First-principles data

With rev-vdW-DF2, we obtain for orthorhombic TaSeBr$_{2}$ [Cmcm, orthorhombic] a magnetic moment of 0.0 μB/atom.

Calculations on CsSnCl3 [R3c] with r²SCAN+rVV10 yield a magnetic moment of 0.0 μB/atom.